First-principles data

| Compound | Space group | Case | Method | Remark | Result |
|---|---|---|---|---|---|
| ordered W0.5Mo0.5S1.5Se0.5 | Cm | - | DFT-LDA | doubtful: it includes the strain energy of another functional's geometry | formation energy from the elements -1.09 eV/atom |
| ordered Ge0.5Sn0.5SSe | - | two-dimensional (2D) nanosheet, +2.4% biaxial strain in its plane | PBE+D3(BJ) | - | calculated bandgap energy 0.33 eV |
| CdFeOS | R3m | - | PET-OMat-S (machine-learned potential) | doubtful: it relaxed to a cell whose proportions differ from the given one's by over 8% | mean atomic volume 15.3 Å^3/atom |
| MoReS3Se | P3m1 | -2% biaxial strain in the (0001) plane | PBE+D3(BJ) | - | εzz (z normal to the (0001) plane) 1.586 % |